Simulation summary

| Crystal | Space group | Functional | ΔHf [eV/atom] |
|---|---|---|---|
| Zr3Pd2Si4 | C2/m | DFT (r2SCAN) | -0.87 |
| PdCoSb6 | No. 12 | r²SCAN+rVV10 | -0.18 |
| Ta3TiSc4N8 | No. 166 | DFT (r2SCAN) | -1.81 |
| Y3Ni6Zn5 | Immm | DFT (r2SCAN) | -0.38 |